Computed values

interstitial O in a non-crystalline In-Ga-Zn mixed oxide (In:Ga:Zn = 2:1:2 by moles of metal) (at a site where it rests at charge 0 as a peroxide ion, with O bonded to Zn at 1.99 Å, Zn at 2.05 Å, and O bonded to Ga at 2.10 Å, In at 2.24 Å, Zn at 2.25 Å, Fermi level at the conduction band minimum, against ½O2) was studied in DD-PBE0 (remark: a learned potential made the glass; not checked against measurements, and a related check on crystals missed; one site in one model), where its E_f (q = -2) equals -1.58 eV. Within HISS, Re_Zn in zinc oxide (ZnO) (net spin 2 μB at charge +3 and 3 μB at charge +2) (remark: such values missed their lab check) is found to have an E_abs for electron photoemission to the conduction band from q = +2 (vertical) of 2.55 eV and an E_em^vert (h⁺ capture, initial q = +2) of 0.91 eV. Within PBEsol on r2SCAN geometries, Ga_i in trigonal diniobium nitride (Nb2N) (P-31m) (remark: not checked against measurements; it pushes an atom of N off its site) is found to have a solution energy of Ga relative to bulk Ga of 4.46 eV. One CO2 molecule in boron-doped amorphous silica (4 B per 15 Si, Si30B8O72 supercell) (at one cell's lowest site, centred 2.85 Å from the nearest atom of the undisturbed glass, closest contact C to O 2.86 Å, at rest) was studied in r2SCAN+rVV10 (remark: the glass is a bond-switching model), where its harmonic vibrational frequency of the guest's 7th highest mode with the glass atoms frozen equals 60 cm⁻¹, its harmonic vibrational frequency of the guest's 8th highest mode with the glass atoms frozen equals 50 cm⁻¹ and its harmonic vibrational frequency of the guest's 9th highest mode with the glass atoms frozen equals 40 cm⁻¹. Within r2SCAN with HSE06 band edges, interstitial Co in HfZrO4 (P21) (an ordered alloy) (remark: a lower state may be missing; a further charge may be stable) is found to have a highest stable charge state of 3 e and a minimum stable charge state of -3 e. The O_i–Hf_La complex in hexagonal lanthanum oxide (charge +2, spin 1/2, about C1 symmetry, nucleus: La with 7 O at 2.35 to 2.75 Å, 2.75 Å from the atom with the most spin) was studied in hybrid DFT (HSE06) (remark: the isotropic part lacks core polarization), where its smallest-magnitude principal value of the HFC tensor A(¹³⁹La) equals -22.3 MHz, its principal ¹³⁹La hyperfine coupling of second-largest magnitude equals -23.4 MHz and its ¹³⁹La A-tensor principal component (largest in magnitude) equals -27.1 MHz. the aqueous conversion of [Hg(CH2N5)2(H2O)2] (distorted seesaw, singlet, ligand bound by 2 ring N) to [Hg(CH2N5)2(H2O)] (T-shaped, singlet, ligand bound by 2 ring N) (balanced by liquid water; ligand, in any protonation state: 5-aminotetrazolate) was studied in PBE0-D3(BJ)/SMD//B3LYP-D4 with no outer waters (remark: not checked against measurements), where its Gibbs energy change under standard-state conditions at 25 °C equals -3.5 kJ/mol. Within hybrid DFT (HSE06), V_Si in zircon (ZrSiO4) (charge 0, spin 1, about C1 symmetry, nucleus: O with 1 O at 1.20 Å, part of the defect and with the most spin) (remark: a lower, rearranged state exists; the state is in doubt) is found to have an isotropic part of the ¹⁷O hyperfine tensor of -44.3 MHz, an A_dip(¹⁷O) (A∥ = A_iso + 2A_dip) of 50.2 MHz, an oxygen-17 quadrupole coupling constant (QCC) of -8.44 MHz, a η_EFG of 0.04, a spin density integrated over the atom's Voronoi cell of 1.056 electrons and a s contribution to the site's PAW-sphere spin magnetisation of 0.016 electrons.